Crystal & System & Method & Mo 3d5/2 core-level binding energy relative to EF (calibrated against one experimental peak) [eV] & Mo 3d5/2 relative binding energy (substrate line set to zero) [eV] \\
\hline
O(2×1)/Mo(110) with threefold-hollow adsorption at θ_O = 0.5 & surface Mo atom (bonded to 2 O and 10 Mo, and to O and C of the adsorbate; 0.9 Å below the adsorbate-free surface's top heavy atom) beside intact adsorbed CO2, at a coverage of 0.89/nm² & RPBE ΔSCF on r²SCAN+rVV10 geometries & 228.46 & 0.56 \\